SOGGA11 gives HgRb$_{2}$Se$_{2}$ in I4/mmm (remark: doubtful: it includes the strain energy of another functional's geometry) an E$_{form}$ of -0.74 eV atom⁻¹.
WC gives RuZrC in P-62m (remark: doubtful: it includes the strain energy of another functional's geometry) an E$_{form}$ of -0.35 eV atom⁻¹.
r2SCAN+D3(BJ) predicts that Pt$_{3}$Ti$_{2}$ in C2/m (remark: doubtful: it includes the strain energy of another functional's geometry) has an E$_{form}$ of -0.99 eV atom⁻¹.
SevenNet-0 (machine-learned potential) gives Co4NbV3 in I4/mmm an E$_{form}$ of -0.08 eV atom⁻¹.
SevenNet-l3i5 (machine-learned potential) gives Lu$_{2}$Sr$_{3}$O$_{5}$Te in P4/mmm an E$_{form}$ of -2.93 eV atom⁻¹.
MS0 gives AlGaPt$_{2}$Sr in I-4m2 an E$_{form}$ of -0.95 eV atom⁻¹.
PBEsol gives Al2PSbO8 in Cmmm an E$_{form}$ of -2.33 eV atom⁻¹.
optB88-vdW gives SnPb$_{2}$BaTe$_{4}$ in P4/mmm an E$_{form}$ of -0.73 eV atom⁻¹.
r²SCAN predicts that Cd3Hg2Te5 in R3m has an E$_{form}$ of -0.42 eV atom⁻¹.
HSE06 gives Hg$_{2}$CdTe$_{3}$ in P3m1 (remark: doubtful: it includes the strain energy of another functional's geometry) an E$_{form}$ of -0.38 eV atom⁻¹.
PET-OMat-S (machine-learned potential) gives Ga$_{4}$NSbPAs in I-4 an E$_{form}$ of -0.19 eV atom⁻¹.
LDA gives Ta3NbC2 in Pm (remark: doubtful: it includes the strain energy of another functional's geometry) an E$_{form}$ of -0.59 eV atom⁻¹.
r²SCAN gives Ga$_{2}$ZnSe$_{3}$Te in P1 an E$_{form}$ of -0.68 eV atom⁻¹.
mBEEF predicts that Li2YO6I in R-3 has an E$_{form}$ of -2.07 eV atom⁻¹.
HSE06 predicts that Cs$_{3}$OI in Pm-3m has an E$_{form}$ of -1.25 eV atom⁻¹.
r²SCAN predicts that CuAuBaGe$_{2}$ in I-4m2 has an E$_{form}$ of -0.42 eV atom⁻¹.
PBEsol gives ordered Hg$_{0.5}$Zn$_{0.5}$Te in P-4m2 an E$_{form}$ of -0.26 eV atom⁻¹.
r2SCAN+SOC gives Zr$_{2}$Ge in P4/nmm an E$_{form}$ of -0.74 eV atom⁻¹.
PET-OMAD-S (machine-learned potential) predicts that AlPt$_{2}$ZrCa in I-4m2 has an E$_{form}$ of -0.92 eV atom⁻¹.
MACE-MPA-0 (machine-learned potential) predicts that TiNb2V in F-43m has an E$_{form}$ of 0.06 eV atom⁻¹.
LDA gives ordered Hf$_{0.5}$Ti$_{0.5}$Au in P4mm an E$_{form}$ of -0.54 eV atom⁻¹.
PBEsol predicts that Rb$_{2}$KBP$_{2}$ in I4/mmm has an E$_{form}$ of -0.20 eV atom⁻¹.
r²SCAN gives La2Ag2SiAl in P3m1 an E$_{form}$ of -0.48 eV atom⁻¹.
r²SCAN predicts that ScSr$_{2}$SbO$_{6}$ in I4/m has an E$_{form}$ of -2.97 eV atom⁻¹.
LDA gives RbIn2 in Imma an E$_{form}$ of -0.18 eV atom⁻¹.
PET-OMAD-S (machine-learned potential) gives AuCuPt$_{2}$ in I4/mmm an E$_{form}$ of -0.02 eV atom⁻¹.
PBEsol predicts that ordered Si$_{0.5}$Ge$_{0.125}$Sn$_{0.375}$ in Cm has an E$_{form}$ of 0.13 eV atom⁻¹.
WC gives CdPb$_{5}$S$_{6}$ in P-3m1 (remark: doubtful: it includes the strain energy of another functional's geometry) an E$_{form}$ of -0.55 eV atom⁻¹.
SOGGA gives PbSi$_{2}$Ge$_{2}$ in Cm an E$_{form}$ of 0.20 eV atom⁻¹.
r²SCAN predicts that AuKH$_{2}$ in Immm has an E$_{form}$ of -0.13 eV atom⁻¹.
LDA gives Ag$_{3}$Ni$_{2}$Zr in P6/mmm an E$_{form}$ of 0.15 eV atom⁻¹.
BEEF-vdW gives InAl4P4As in R3m an E$_{form}$ of -0.51 eV atom⁻¹.